| Crystal | Space group | Method | Remark | Formation energy [eV/atom] |
|---|---|---|---|---|
| Rb2TeBrF6 | Fm-3m | r2SCAN | - | -2.19 |
| SnMoS4 | P2/m, #10 | LDA | doubtful: it includes the strain energy of another functional's geometry | -0.56 |
| BaSc2HfO6 | I-42m, #121 | SevenNet-0 (machine-learned potential) | - | -3.25 |
| MgLu2TiO6 | P4/mmm | PW91 | doubtful: it includes the strain energy of another functional's geometry | -2.94 |
| Hf2ZrTi2N5 | I4/mmm, #139 | rSCAN | doubtful: it includes the strain energy of another functional's geometry | -1.97 |
| LiHTe | Pmc2_1, #26 | PBE+D3(BJ) | - | -0.38 |
| LiAgCl2 | P4/mmm, #123 | LDA | doubtful: it includes the strain energy of another functional's geometry | -1.24 |
| WMoN2 | P-3m1, #164 | r2SCAN | doubtful: it includes the strain energy of another functional's geometry | -0.40 |